Task: estimate the DFT (PBEsol) result for TiSiO4 (space group C2) (+1% biaxial strain in the (010) plane).
Answer: maximum first-shell Ti–neighbour separation r_max 1.821 Å and relative change in the (010) interplanar spacing 0.383 %

Q: What does DFT (r2SCAN) give for HfTi3O8 (space group Cmmm)?
A: The maximum first-shell Ti–neighbour separation r_max is 2.015 Å.

Q: What does DFT (PBE) give for Hf3Zr3Ti2O16 (space group C2) (-0.5% biaxial strain in the (010) plane)?
A: The maximum first-shell Ti–neighbour separation r_max is 1.921 Å and the relative change in the (010) interplanar spacing is 0.345 %.

Task: estimate the DFT (PBEsol) result for TiSO5 (space group Pnma) (at 1.5 GPa).
Answer: maximum first-shell Ti–neighbour separation r_max 2.085 Å and relative volume change -1.434 %

Q: What does DFT (r2SCAN) give for TiTaGeSi3 (space group C222) (-1.5% biaxial strain in the (010) plane)?
A: The maximum first-shell Ti–neighbour separation r_max is 3.242 Å and the relative change in the (010) interplanar spacing is 0.532 %.

Task: estimate the DFT (PBE) result for Li4TiO4 (space group Cmcm) (-0.5% uniaxial strain along [001]).
Answer: maximum first-shell Ti–neighbour separation r_max 1.840 Å and average transverse strain 0.147 %

Q: What does DFT (PBEsol) give for Nb2TiVO8 (space group Pmmm) (+1.5% biaxial strain in the (001) plane)?
A: The maximum first-shell Ti–neighbour separation r_max is 2.016 Å and the relative change in the (001) interplanar spacing is -0.710 %.

Task: estimate the DFT (PBE) result for brookite (TiO2) (-4.5% biaxial strain in the (001) plane).
Answer: maximum first-shell Ti–neighbour separation r_max 2.086 Å and relative change in the (001) interplanar spacing 4.593 %

Task: estimate the DFT (PBE) result for BaSrTi2O6 (space group Pm) (-3% uniaxial strain along [100]).
Answer: maximum first-shell Ti–neighbour separation r_max 2.390 Å and average transverse strain 1.381 %

Q: What does DFT (PBEsol) give for HfZrTi2O8 (space group Pm) (+0.75% uniaxial strain along [010])?
A: The maximum first-shell Ti–neighbour separation r_max is 1.985 Å and the average transverse strain is -0.076 %.

Task: estimate the DFT (r2SCAN) result for HfTi5Si6 (space group Pmmm) (at 10 GPa).
Answer: maximum first-shell Ti–neighbour separation r_max 2.828 Å and relative volume change -6.463 %

Q: What does DFT (PBE) give for Pb2SnTiO6 (space group Pmm2)?
A: The maximum first-shell Ti–neighbour separation r_max is 1.736 Å.